Calculated properties

alpha-Ga2O3, Zn incorporated on the Ga sublattice, q = +1, spin state 2S = 2 by HSE06 → Zn–O distance (5th nearest O atom) 2.08 Å, bond-stretching force constant k between Zn and its 5th closest O atom 2.6 eV/Å², Zn–O distance (6th nearest O atom) 2.32 Å, bond-stretching force constant k between Zn and its 6th closest O atom -1.0 eV/Å²